The (10-10) facet of WZ InP (14.2 Å thin film) was studied in PBE (remark: doubtful: it includes the strain energy of another functional's geometry), where its surface energy per unit area equals 0.54 J/m2. Experimentally, InP (F-43m) has a surface energy of 0.86 J/m² (single crystal, (110) face, indentation bend fracture).